formula & space group & case & method & remark & result \\
\hline
hexagonal ScMnSi & P-62m, hexagonal & (11-21)-oriented surface & PET-MAD, on structures that it relaxed and DFT didn't & on the MnSi side of (11−21), with the saddle 0.12 eV below the gas & dissociative adsorption barrier of gas-phase CH₄ (MLIP, on MLIP-relaxed structures) 0.00 eV \\
skutterudite NiSb₃ & - & (100)-oriented surface & PET-MAD, on structures that it relaxed and DFT didn't & on the second side of (100), next to Ni & dissociative adsorption barrier of gas-phase CH₄ (MLIP, on MLIP-relaxed structures) 1.38 eV; MLIP activation barrier E_a for dissociation of adsorbed CH₄ at MLIP-optimized geometries 1.58 eV; CH₄ dissociation TS energy from a machine-learning potential on structures it optimized 1.38 eV \\
MAB phase Mn₂AlB₂ & Cmmm, orthorhombic & (010)-oriented surface & PET-MAD, on structures that it relaxed and DFT didn't & on (010), next to Mn & dissociative adsorption barrier of gas-phase CH₄ (MLIP, on MLIP-relaxed structures) 0.175 eV; MLIP activation barrier E_a for dissociation of adsorbed CH₄ at MLIP-optimized geometries 0.63 eV; CH₄ dissociation TS energy from a machine-learning potential on structures it optimized 0.18 eV; CH₄ dissociation final-state energy E_FS (adjacent fragments, ML potential energies and geometries) -0.27 eV \\
orthorhombic YPdAu & Cmcm, orthorhombic & (130)-oriented surface & PET-MAD, on structures that it relaxed and DFT didn't & on (130), C next to Y, H to Pd and Y & dissociative adsorption barrier of gas-phase CH₄ (MLIP, on MLIP-relaxed structures) 0.70 eV; MLIP activation barrier E_a for dissociation of adsorbed CH₄ at MLIP-optimized geometries 1.06 eV; CH₄ dissociation TS energy from a machine-learning potential on structures it optimized 0.70 eV; CH₄ dissociation final-state energy E_FS (adjacent fragments, ML potential energies and geometries) -0.01 eV \\
monoclinic AlV₃O₉ & C2/c, monoclinic & (100)-oriented surface & PET-MAD, on structures that it relaxed and DFT didn't & on (100), C next to Al, H to Al and O & dissociative adsorption barrier of gas-phase CH₄ (MLIP, on MLIP-relaxed structures) 1.18 eV; MLIP activation barrier E_a for dissociation of adsorbed CH₄ at MLIP-optimized geometries 1.53 eV; CH₄ dissociation TS energy from a machine-learning potential on structures it optimized 1.18 eV \\
B2 CoAl & Pm-3m, cubic & (110)-oriented surface & PET-MAD, on structures that it relaxed and DFT didn't & on (110), next to Co & dissociative adsorption barrier of gas-phase CH₄ (MLIP, on MLIP-relaxed structures) 0.749 eV; MLIP activation barrier E_a for dissociation of adsorbed CH₄ at MLIP-optimized geometries 0.80 eV; CH₄ dissociation TS energy from a machine-learning potential on structures it optimized 0.75 eV \\
triclinic Gd₂Mo₄O₁₅ & P-1, triclinic & (1-10)-oriented surface & PET-MAD, on structures that it relaxed and DFT didn't & on (1−10), C next to Gd, H to O & dissociative adsorption barrier of gas-phase CH₄ (MLIP, on MLIP-relaxed structures) 0.84 eV; MLIP activation barrier E_a for dissociation of adsorbed CH₄ at MLIP-optimized geometries 1.36 eV; CH₄ dissociation TS energy from a machine-learning potential on structures it optimized 0.84 eV; CH₄ dissociation final-state energy E_FS (adjacent fragments, ML potential energies and geometries) 0.76 eV \\
Ca3Ni4As4 & Immm & (013) surface & PET-MAD, on structures that it relaxed and DFT didn't & on (013), C next to Ca, H to Ca and Ni & dissociative adsorption barrier of gas-phase CH₄ (MLIP, on MLIP-relaxed structures) 0.53 eV; MLIP activation barrier E_a for dissociation of adsorbed CH₄ at MLIP-optimized geometries 0.85 eV; CH₄ dissociation TS energy from a machine-learning potential on structures it optimized 0.53 eV \\